Computed values

Within r2SCAN+rVV10, one Hf atom on free-standing graphene with a divacancy (where it lands) is found to have a q_Bader(Hf) of 2.00 e, a Hirshfeld spin moment of Hf of 0.00 μ_B, a N↑ − N↓ of 0 μ_B and a closest Hf–C distance of 2.14 angstrom.